Simulation summary

GGA-PBEsol predicts that Ga₂NAs (space group Cm, monoclinic) (at the lattice parameters of Ga₂NP) has an avg. NN distance rNN of 2.046 Å and a mean distance d_avg of the 4 nearest atoms from the As site of 2.358 Å.
DFT-LDA predicts that TaNb₅ (space group P2/m, monoclinic) (at the lattice parameters of TaW₅) has an avg. NN distance rNN of 2.724 Å and a mean distance d_avg of the 8 nearest atoms from the Nb site of 2.734 Å.
GGA-PBEsol gives HfNbN₂ (space group P4/mmm, tetragonal) (at the lattice parameters of HfZrN₂) an avg. NN distance rNN of 2.260 Å and a mean distance d_avg of the 6 nearest atoms from the Nb site of 2.261 Å.
GGA-PBEsol gives Sb₃AsSe₃ (space group R3m, rhombohedral) (at the lattice parameters of Tl₃AsSe₃) an avg. NN distance rNN of 2.489 Å and a mean distance d_avg of the 14 nearest atoms from the Sb site of 3.670 Å.
rVV10 gives YGe2SbTe5 (space group P3m1) (on the lattice of ScGe2SbTe5) an avg. NN distance rNN of 2.989 Å and a mean distance d_avg of the 6 nearest atoms from the Y site of 3.078 Å.
GGA-PBEsol predicts that L21 MnFe₂Si (+2.4% [111] uniaxial strain, lateral dimensions fixed) has an avg. NN distance rNN of 2.396 Å, a minimum distance from Mn to its nearest neighbors of 2.399 Å and a distance from manganese to the furthest atom in its first coordination sphere of 2.440 Å.
GGA-PBE gives Ni₃AgCu₂Sn₂ (space group Pmm2, orthorhombic) (+3.6% biaxial strain parallel to (001), zero out-of-plane strain) an avg. NN distance rNN of 2.683 Å, a minimum distance from Cu to its nearest neighbors of 2.694 Å and a distance from copper to the furthest atom in its first coordination sphere of 3.219 Å.
GGA-PBEsol gives rocksalt SnSe (+1.6% biaxial strain parallel to (001), zero out-of-plane strain) an avg. NN distance rNN of 2.969 Å, a minimum distance from Sn to its nearest neighbors of 2.969 Å and a distance from tin to the furthest atom in its first coordination sphere of 3.016 Å.
GGA-PBE predicts that PtFe₃ (space group P4/mmm, tetragonal) (at the lattice parameters of MnFe₃) has an avg. NN distance rNN of 2.444 Å and a mean distance d_avg of the 8 nearest atoms from the Pt site of 2.444 Å.
GGA-PBEsol predicts that Ta₃CN₂ (space group Pmm2, orthorhombic) (-2.4% [100] uniaxial strain, lateral dimensions fixed) has an avg. NN distance rNN of 2.078 Å, a minimum distance from N to its nearest neighbors of 2.034 Å and a distance from nitrogen to the furthest atom in its first coordination sphere of 2.155 Å.
r2SCAN meta-GGA gives ordered Ga₀.₁₂₅Al₀.₈₇₅As (space group P-4m2, tetragonal) (+3% biaxial strain parallel to (001), zero out-of-plane strain) an avg. NN distance rNN of 2.506 Å, a minimum distance from Al to its nearest neighbors of 2.505 Å and a distance from aluminum to the furthest atom in its first coordination sphere of 2.509 Å.
GGA-PBE gives Ag₃BO₃ (space group R-3c, rhombohedral) (+1.5% biaxial strain parallel to (0001), zero out-of-plane strain) an avg. NN distance rNN of 1.729 Å, a minimum distance from Ag to its nearest neighbors of 2.174 Å and a distance from silver to the furthest atom in its first coordination sphere of 2.174 Å.